At the transition-state theory on rev-vdW-DF2//r²SCAN+rVV10 level, the reaction Ru(C6H6)(chd) → C12H13Ru* + H* (by C-H scission; Ru(C6H6)(chd) = (benzene)(1,3-cyclohexadiene)ruthenium) at a full inhibitor layer of aniline (bound by aniline → C6H6N* + ½ H2; 5.4 per nm²), less one molecule per cell, on Cu (111), bare (cell footprint 1.48 nm², gas pressure set to 10 Pa) (remark: not checked against measurements; a higher saddle may lie on the way; a surface atom is drawn up, over an unknown barrier; an unconfirmed saddle; with estimated vibrations) shows a log10 of the reverse rate constant in s⁻¹ at 250 °C of 8.6.

At the transition-state theory on rev-vdW-DF2//r²SCAN+rVV10 level, the reaction Mo(CO)6 → Mo(CO)5* + CO on amorphous HfO2 slab terminated by 6.7 F per nm² (cell footprint 1.19 nm², gas pressure set to 10 Pa) (remark: this method missed its lab check on sticking probabilities; one patch of a glass that a learned potential made; the slab has a lower form) shows a log10 of the reverse rate constant in s⁻¹ at 250 °C of 9.5 and a log10 of the reaction probability per surface collision at 250 °C of -12.7.

According to transition-state theory on r²SCAN+rVV10, the reaction C6H17N2Si* → CH2* + C5H15N2Si* at a full inhibitor layer of bis(dimethylamino)dimethylsilane (bound by SiMe2(NMe2)2 → SiC6H17N2* + ½ H2; 2.0 per nm²) on Mo (110), bare (surface cell area 1.54 nm²) (remark: this method missed its lab check on layers' densities and losses; the products may lie far above their lowest places; with estimated vibrations) has a log10 of the reverse rate constant in s⁻¹ at 250 °C of 7.2.

At the transition-state theory on r²SCAN+rVV10 level, the reaction Ru(EtCp)2 → C14H17Ru* + H* (by C-H scission; Ru(EtCp)2 = bis(ethylcyclopentadienyl)ruthenium) at a full inhibitor layer of (dimethylamino)trimethylsilane (bound by SiMe3(NMe2) → SiC5H14N* + ½ H2; 2.0 per nm²) on Rh (111), bare (cell footprint 0.99 nm², gas pressure set to 10 Pa) (remark: not checked against measurements; r2SCAN+rVV10's magnetism here may be an artefact; with estimated vibrations) shows a log10 of the reverse rate constant in s⁻¹ at 250 °C of 6.0 and a log10 of the reaction probability per surface collision at 250 °C of -4.1.

According to transition-state theory on optB88-vdW//r²SCAN+rVV10, the reaction 2 SiC4H11O3* → SiC4H10O3* + C4H10 + SiH2O3* at a full inhibitor layer of butyltrihydroxysilane (bound by Si(nBu)(OH)3 → SiC4H11O3* + ½ H2; 5.4 per nm²) on W (110), bare (surface cell area 1.48 nm²) (remark: r2SCAN+rVV10 missed its lab check on layers' densities and losses; other bonds change too; the products may lie far above their lowest places; with estimated vibrations) has a log10 of the reverse rate constant in s⁻¹ at 250 °C of -12.0.

At the transition-state theory on optB88-vdW//r²SCAN+rVV10 level, the reaction MoF6 → MoF5(Cl)* + F* (in which the surface's Si-Cl bond parts, with what it took from the surface in brackets) on β-Si3N4(0001) with 6.0 Cl and 6.0 NH per nm² (1.50 nm² cell, gas at 10 Pa) (remark: r2SCAN+rVV10 missed its lab check on sticking probabilities; a product has no bond to the surface, and might desorb) shows a log10 of the reverse rate constant in s⁻¹ at 250 °C of -10.0.

At the transition-state theory on r²SCAN+rVV10 level, the reaction O-H* + Zr(NMe2)4 → O-Zr(NMe2)3* + HNMe2 (Zr(NMe2)4 = tetrakis(dimethylamido)zirconium) on OH-terminated disordered RuO2 layer on Ru(0001) at 3.8 OH/nm², modelling native ruthenium oxide (cell footprint 1.57 nm², gas pressure set to 10 Pa) (remark: this method missed its lab check on sticking probabilities; one patch of a glass that a learned potential made) shows a log10 of the reverse rate constant in s⁻¹ at 250 °C of 10.6 and a log10 of the reaction probability per surface collision at 250 °C of 0.0.

At the transition-state theory on r²SCAN+rVV10 level, the reaction C4H12NSi* → CH3* + C3H9NSi* at a full inhibitor layer of bis(dimethylamino)dimethylsilane (bound by SiMe2(NMe2)2 → SiC4H12N* + C2H6N*; 1.3 per nm²) on bare cubic TaN(100), distorted (1.54 nm² cell) (remark: this method missed its lab check on layers' densities and losses; a structure isn't fully relaxed; its electronic state is in doubt; the ideal slab's distortion is peculiar to this cell; the products may lie far above their lowest places; with estimated vibrations) shows a log10 of the reverse rate constant in s⁻¹ at 250 °C of 1.4.

At the transition-state theory on rev-vdW-DF2//r²SCAN+rVV10 level, the reaction Ru(PhEt)(Et-chd) → Ru(PhEt)* + Et-chd (Ru(PhEt)(Et-chd) = (1-ethyl-1,4-cyclohexadiene)(ethylbenzene)ruthenium) on pristine amorphous Al2O3 (cell footprint 1.11 nm², gas pressure set to 10 Pa) (remark: this method missed its lab check on sticking probabilities; a higher saddle may lie on the way; a lower path may exist; crowded by its periodic images; one patch of a glass that a learned potential made; the saddle may be that of another motion) shows a log10 of the reverse rate constant in s⁻¹ at 250 °C of 5.7 and a log10 of the reaction probability per surface collision at 250 °C of -7.2.

According to transition-state theory on rev-vdW-DF2//r²SCAN+rVV10, the reaction C4H7O2* + H2O → nPrCOOH + OH* at a full inhibitor layer of butanoic acid (bound by nPrCOOH → C4H7O2* + ½ H2; 6.3 per nm²) on bare Ru(0001) (1.57 nm² cell, gas at 10 Pa) (remark: r2SCAN+rVV10 missed its lab check on layers' densities and losses; the saddle may be that of another motion) has a log10 of the reverse rate constant in s⁻¹ at 250 °C of 12.5 and a log10 of the reaction probability per surface collision at 250 °C of -9.5.

At the transition-state theory on optB88-vdW//r²SCAN+rVV10 level, the reaction Ru(tmm)(CO)3 → RuC7H6O3* (in which the surface's O-H bond parts; Ru(tmm)(CO)3 = tricarbonyl(trimethylenemethane)ruthenium) at a full inhibitor layer of aniline (bound by aniline + OH* → C6H6N* + H2O; 3.3 per nm²) on hydroxylated (0001) surface of hexagonal La2O3 with 10.0 OH groups per nm² (cell footprint 1.20 nm², gas pressure set to 10 Pa) (remark: not checked against measurements; includes a rearrangement of the surface; other bonds change too; the inhibitors move aside, over an unknown barrier; the slab has a lower form; the surface has many forms, and lower ones may exist; with estimated vibrations) shows a log10 of the reverse rate constant in s⁻¹ at 250 °C of -1.9.

At the transition-state theory on rev-vdW-DF2//r²SCAN+rVV10 level, the reaction [C3H7O]* + MoO2Cl2 → Cl* + [C3H7O]MoO2Cl at a full inhibitor layer of isopropanol (bound by iPrOH → C3H7O* + ½ H2; 5.0 per nm²) on TiN(100) (clean surface) (cell footprint 1.78 nm², gas pressure set to 10 Pa) (remark: not checked against measurements; from a constrained structure, not a true saddle; in the adsorbed product the ligand only bridges to the surface; the products lie above the transition state; the top may be a constrained point on the way into the layer; with estimated vibrations) shows a log10 of the reverse rate constant in s⁻¹ at 400 °C of 11.8.

At the transition-state theory on HSE06-D3(BJ)//r²SCAN+rVV10 level, the reaction Ru(EtCp)* + H2 → RuH* + EtCpH on Si(100)-(2×1), with one H on each dimer atom, carrying the product of Si-H* + Ru(EtCp)(dmpd) → Si-Ru(EtCp)* + Hdmpd (cell footprint 1.18 nm², gas pressure set to 10 Pa) (remark: not checked against measurements; other bonds change too; the reference surface relaxed to a lower form; the saddle may be that of another motion) shows a log10 of the reverse rate constant in s⁻¹ at 250 °C of 3.7.

According to transition-state theory on optB88-vdW//r²SCAN+rVV10, the reaction HfCp2Cl2 → C10H9Cl2Hf* + H* (by C-H scission; HfCp2Cl2 = dichlorobis(cyclopentadienyl)hafnium) on bare Co(0001) (0.84 nm² cell, gas at 10 Pa) (remark: r2SCAN+rVV10 missed its lab check on sticking probabilities; with estimated vibrations) has a log10 of the reverse rate constant in s⁻¹ at 250 °C of 3.9 and a log10 of the reaction probability per surface collision at 250 °C of 0.0.

According to transition-state theory on optB88-vdW//r²SCAN+rVV10, the reaction MoCl5 → MoCl4* + Cl* at a full inhibitor layer of ethanol (bound by EtOH → C2H5O* + H*; 5.1 per nm²) on clean (001) surface of C54-TiSi2 (cell footprint 1.57 nm², gas pressure set to 10 Pa) (remark: not checked against measurements; from a constrained structure, not a true saddle; the inhibitors move aside, over an unknown barrier; the slab has a lower form; the top may be a constrained point on the way into the layer; with estimated vibrations) has a log10 of the reverse rate constant in s⁻¹ at 400 °C of 6.4.

According to transition-state theory on HSE06-D3(BJ)//r²SCAN+rVV10, the reaction O-H* + MoCl5 → O-MoCl4* + HCl on amorphous Si2N2O with 1.7 NH2, 3.4 OH and 3.4 NH per nm² (1.18 nm² cell, gas at 10 Pa) (remark: r2SCAN+rVV10 missed its lab check on sticking probabilities; its edge-sharing tetrahedra may be unusually reactive; one patch of a glass that a learned potential made; the products lie above the transition state; the saddle may be that of another motion; the slab has a lower form) has a log10 of the reverse rate constant in s⁻¹ at 250 °C of 9.8 and a log10 of the reaction probability per surface collision at 250 °C of 0.0.

According to transition-state theory on HSE06-D3(BJ)//r²SCAN+rVV10, the reaction C4H9S* + H2O → BuSH + OH* at a full inhibitor layer of butanethiol (bound by BuSH + OH* → C4H9S* + H2O; 5.7 per nm²) on wz-CoO(0001) with 5.7 bridging OH nm⁻², as a model of the native oxide on cobalt (cell footprint 1.40 nm², gas pressure set to 10 Pa) (remark: r2SCAN+rVV10 missed its lab check on layers' densities and losses; may be too slow, as its settled product isn't used) has a log10 of the reverse rate constant in s⁻¹ at 250 °C of 12.1, an activation energy from the local Arrhenius slope for gaseous product desorption at 250 °C of 1.37 eV, a log10 of the rate coefficient for desorption of the gaseous product in s⁻¹ at 250 °C of 5.6 and a log10 of the reaction probability per surface collision at 250 °C of -12.4.

At the transition-state theory on optB88-vdW//r²SCAN+rVV10 level, the reaction [C4H9S]* + MoO2Cl2 → Cl* + [C4H9S]MoO2Cl at a full inhibitor layer of butanethiol (bound by BuSH + OH* → C4H9S* + H2O; 5.5 per nm²), less one molecule per cell, on hydroxylated wurtzite ZnO(0001) (5.6 bridging OH/nm²) (cell footprint 1.44 nm², gas pressure set to 10 Pa) (remark: not checked against measurements; from a constrained structure, not a true saddle; in the adsorbed product the ligand only bridges to the surface; other bonds change too; the polar slab has an unscreened field; the top may be a constrained point on the way into the layer; with estimated vibrations) shows a log10 of the reverse rate constant in s⁻¹ at 400 °C of 5.8.

At the transition-state theory on HSE06-D3(BJ)//r²SCAN+rVV10 level, the reaction OH* + aniline → NHPh* + H2O on Si0.5Ge0.5(100) surface with each dimer's Si bearing OH and its Ge bearing H, on alternate sides of the dimer row (cell footprint 1.22 nm², gas pressure set to 10 Pa) (remark: r2SCAN+rVV10 missed its lab check on sticking probabilities; a higher saddle may lie on the way; one random arrangement of the alloy) shows a log10 of the reverse rate constant in s⁻¹ at 250 °C of -0.8.

According to transition-state theory on rev-vdW-DF2//r²SCAN+rVV10, the reaction MoCl5 → MoCl4* + Cl* at a full inhibitor layer of butanethiol (bound by BuSH → C4H9S* + H*; 3.6 per nm²) on clean CoSi2(111) whose top three atomic planes are Si, Co and Si, in that order (cell footprint 1.10 nm², gas pressure set to 10 Pa) (remark: not checked against measurements; a product has no bond to the surface, and might desorb; each molecule is taken to wait as the bound ion; from a constrained structure, not a true saddle; with estimated vibrations) has a log10 of the reverse rate constant in s⁻¹ at 400 °C of 11.4.

At the transition-state theory on HSE06-D3(BJ)//r²SCAN+rVV10 level, the reaction Ru(C5H5)(CO)2* + H2 → RuH(C5H5)(CO)2* + H* (with that H on an atom that held the fragment) on a-TiO2 (4.1 OH nm⁻²) holding the O-Ru(C5H5)(CO)2* left by the reaction of dicarbonyl(cyclopentadienyl)ethylruthenium with O-H*, which releases C2H6 (cell footprint 1.46 nm², gas pressure set to 10 Pa) (remark: not checked against measurements; a product has no bond to the surface, and might desorb; one patch of a glass that a learned potential made; other bonds change too) shows a log10 of the reverse rate constant in s⁻¹ at 250 °C of -4.6.

According to transition-state theory on HSE06-D3(BJ)//r²SCAN+rVV10, the reaction O-[C3H9Si]* + Ni(dmap)2 → O-Ni(dmap)* + [C3H9Si]dmap (Ni(dmap)2 = bis(1-dimethylamino-2-propoxo)nickel) at a full inhibitor layer of (dimethylamino)trimethylsilane (bound by SiMe3(NMe2) + H* → SiC3H9* + C2H7N; 2.8 per nm²) on non-crystalline SiO2 with 4.1 surface OH groups per square nanometer (cell footprint 1.45 nm², gas pressure set to 10 Pa) (remark: not checked against measurements; a higher saddle may lie on the way; one patch of a glass that a learned potential made; the slab has a lower form; with estimated vibrations) has a log10 of the reverse rate constant in s⁻¹ at 250 °C of 5.4 and a log10 of the reaction probability per surface collision at 250 °C of -30.2.